Q: What does PBEsol give for BiO4Te (Cc, monoclinic)?
A: The E_f is -1.20 eV atom⁻¹.

Q: What does r2SCAN give for As4GeSiZn2 (I-4, tetragonal)?
A: The E_f is -0.25 eV atom⁻¹.

Task: estimate the r2SCAN result for Co12Mn5Y2 (R-3m, rhombohedral).
Answer: E_f -0.05 eV atom⁻¹

Task: estimate the r2SCAN+rVV10 result for Cu4TiTe4 (I-42m).
Answer: E_f -0.33 eV atom⁻¹

Task: estimate the r2SCAN+U result for Al2O5V (Cmcm, orthorhombic).
Answer: E_f -3.01 eV atom⁻¹

Q: What does r2SCAN give for Li2Ni5O9 (P1, triclinic)?
A: The E_f is -1.28 eV atom⁻¹.

Task: estimate the r2SCAN+rVV10 result for half-Heusler zirconium nickel stannide.
Answer: E_f -0.77 eV atom⁻¹

Q: What does r2SCAN0 give for Ca3CdO4 (Cmmm, orthorhombic)?
A: The E_f is -2.73 eV atom⁻¹.

Q: What does r2SCAN give for Cu2HfGa (P63/mmc)?
A: The E_f is -0.32 eV atom⁻¹.

Task: estimate the r2SCAN result for HfNb2Mo (Immm).
Answer: E_f -0.06 eV atom⁻¹

Task: estimate the r2SCAN result for stishovite (silicon(IV) oxide) (P4_2/mnm, tetragonal).
Answer: E_f -2.88 eV atom⁻¹
As measured, it has a formation enthalpy of -874.4 kJ/mol (stishovite, 298 K).

Task: estimate the r2SCAN result for Cu2Li4Pd3 (P-1, triclinic).
Answer: E_f -0.28 eV atom⁻¹

Task: estimate the r2SCAN result for Y2CH (P3m1, trigonal).
Answer: E_f -0.55 eV atom⁻¹

Task: estimate the r2SCAN result for Ag2MgSe4Sn (P-42m, tetragonal).
Answer: E_f -0.57 eV atom⁻¹

Q: What does r2SCAN give for tetragonal rutile vanadium(IV) oxide?
A: The E_f is -2.62 eV atom⁻¹.
In experiments on VO2 (P42/mnm), the formation enthalpy is -713 kJ/mol (tetragonal).

Task: estimate the r2SCAN result for As4Ni4Zr3 (Pm, monoclinic).
Answer: E_f -0.85 eV atom⁻¹